DFT results

crystal, symmetry, system, theory, remark, result
orthorhombic YRuRh₂C, "Cmmm, orthorhombic", -, PBEsol, -, density of states within about 0.4 eV of the Fermi level 0.534 states/eV per atom
trigonal SnPtSe₄, "P3̄m1, trigonal", -, LDA, -, density of states within about 0.4 eV of the Fermi level 0.218 states/eV per atom
orthorhombic PtNi₂Al₃, "Pmmm, orthorhombic", "point defect Ga(Al) (next to 6 Al, 6 Ni and 2 Pt), on 1 of 12 sublattice sites", HISS, -, density of states within about 0.4 eV of the Fermi level 0.279 states/eV per atom
rhombohedral Zr₄Co₇Ge₃Si₃, "R3m, rhombohedral", "neutral point defect V(Zr) (13-fold site), periodic cell with 34 atoms", r2SCAN, "doubtful: the average over energy may be far from the value at the Fermi level itself, and can even change the other way", density of states within about 0.4 eV of the Fermi level 0.471 states/eV per atom
tetragonal Mn₃Al₄, "I4/mmm, tetragonal", -, r2SCAN+rVV10, -, density of states within about 0.4 eV of the Fermi level 0.568 states/eV per atom; spin polarisation near the Fermi level -39.80 %; largest spin moment on one atom 3.495 μB
MnAl, Pm-3m, "Fe substituting for Mn, 1 in 16", r2SCAN, -, density of states within about 0.4 eV of the Fermi level 0.549 states/eV per atom; spin polarisation near the Fermi level -39.16 %; net spin moment of the cell 50.19 μB; largest spin moment on one atom 3.401 μB
rhombohedral NiSnSb, "R3̄m, rhombohedral", -, HISS, -, density of states within about 0.4 eV of the Fermi level 0.362 states/eV per atom
CaLaRh2, P4/mmm, "neutral Rh vacancy, 32-atom cell", r2SCAN, -, density of states within about 0.4 eV of the Fermi level 0.428 states/eV per atom